{"compound": "Ni15CuZn4", "space_group": "P4/mmm", "method": "r²SCAN", "heat of formation [eV per atom]": -0.07}